Compound  Space group  Theory  States at the Fermi level per eV per atom of its element (Bi 6s)  States at the Fermi level per eV per atom of its element (Bi 6p)  States at the Fermi level per eV per atom of its element (Mn 3d)  States at the Fermi level per eV per atom of its element (O 2p)
MnBiO3  Cc  r2SCAN+U  0.002  0.006  0.17  0.054